Computed values

r2SCAN meta-GGA run on Na2TcPb in R3m finished: density = 5.74 g/cm³, energy above competing phases = 48 meV/atom, cohesive energy = 2.94 eV/atom, states at Fermi level = 0.52 per eV per atom
r2SCAN meta-GGA run on triclinic YScB₂O₆ in P1̄ finished: formation energy = -3.31 eV per atom
r²SCAN+rVV10 run on triclinic zinc indium oxide (Zn₂InO₄) in P1̄ finished: largest atomic moment = 0.55 μB, magnetisation = 0.00 T, lead of parallel spins over the best other order = -29 meV per magnetic atom
r2SCAN meta-GGA run on cubic intermetallic Ti₄Cu₁₁Zn in Pm3̄m finished: volume = 12.7 Å³ per atom
r²SCAN+rVV10 run on monoclinic beryllium tin nitride (BeSn₂N₂) in P2₁ finished: calculated band gap = 0.45 eV
HSE06 hybrid DFT run on monoclinic Y₈MnFe₄Sc₃O₂₄ in Cc finished: calculated band gap = 2.82 eV
r²SCAN+rVV10 run on rhombohedral Sn₃SbAs in R3̄m, spin polarization neglected finished: volume = 27.0 Å³ per atom
r2SCAN meta-GGA run on AuAlSi2 in P3m1 finished: calculated band gap = 0.00 eV
r²SCAN+rVV10 run on monoclinic ZrNO₄ in P2₁ finished: formation energy = -1.96 eV per atom
r²SCAN+U run on monoclinic nickel iron fluoride (Ni₂FeF₇) in P2₁/c finished: volume = 11.5 Å³ per atom
G0W0 with the Bethe-Salpeter equation (from r²SCAN) run on orthorhombic mercuric chromate in Cmcm finished: calculated optical gap by G0W0 and the Bethe-Salpeter equation = 2.48 eV, energy of the lowest direct exciton by G0W0 and the Bethe-Salpeter equation = 2.48 eV, calculated binding energy of the exciton that the optical gap counts = 0.50 eV
PET-OMat, harmonic, on a structure that the potential relaxed and DFT didn't run on monoclinic iron tantalum telluride (FeTa₂Te₆) in C2/m finished: lowest optical phonon at Γ (negative if imaginary) by a learned potential = 21 cm⁻¹, highest phonon at Γ without the LO shift by a learned potential = 251 cm⁻¹, lowest phonon among the waves that double the cell (negative if imaginary) by a learned potential = 7 cm⁻¹, most imaginary phonon (negative, or 0 if there is none) by a learned potential = 0 cm⁻¹, top of the phonon spectrum by a learned potential = 251 cm⁻¹, mean phonon frequency by a learned potential = 117 cm⁻¹